Computed values

[PBEsol] amorphous SiO2 with a surface OH density of 4.1 nm⁻², band of the bend of OH bonded to Si (the 4th highest in wavenumber of 4 such; 4 modes per cell) at the reacting site before the step O-H* + HfCl4 → O-HfCl3* + HCl, in-plane cell area of 1.5 nm² (remark: not checked against measurements; one small patch, and a learned potential made the glass; rough, from few k-points): infrared intensity (per cell, summed over both in-plane directions) = 1100 km/mol